Calculated properties

| Crystal | Space group | Functional | Remark | Average high-frequency dielectric constant | Direction-averaged n(0) |
|---|---|---|---|---|---|
| SnCuInS$_3$ | P2$_1$/m, monoclinic | DFT (PBEsol) | doubtful | 15.07 | 3.882 |
| CaSrCl$_2$Br$_2$ | P$\bar{1}$, triclinic | DFT (PBEsol) | - | 3.189 | 1.786 |